{"formula": "V2Ru4ZnSn", "sg": "P4/mmm", "case": "element: Sn", "xc": "harmonic phonons in HSE06 (as a correction to r2SCAN's)", "root-mean-square displacement of Sn along one axis at 0 K by HSE06 [Å]": 0.0296, "root-mean-square displacement of Sn along one axis at 298 K by HSE06 [Å]": 0.054}